* trigonal Au3RbS2 (P-3m1): r2SCAN+rVV10 volume 26.4 A^3/atom
* cubic IrTaSb (F-43m): DFT-PBE volume 20.4 A^3/atom
* monoclinic Ni11Mg (C2/m): DFT-r2SCAN volume 10.9 A^3/atom
* monoclinic Bi5La3O8Te4 (Cm): r2SCAN+D4 volume 20.9 A^3/atom